VAu₃Se₄ in P4̄3m, S substitutional on Se, 1 in 16 | HSE06 | substitution energy: -0.03 eV
RaI₄ in P1̄, S substitutional on I (site 2 of 4), 1 in 24 | GGA-PBEsol | substitution energy: 1.60 eV
rutile-type iridium(IV) oxide, Re substitutional on Ir, 1 in 8 | WC (remark: doubtful: it includes the strain energy of another functional's geometry) | substitution energy: -1.85 eV
Ta3NbMoS10 in Cm, Cl substituting for S (site 7 of 10), 1 in 30 | rVV10 | substitution energy: -0.58 eV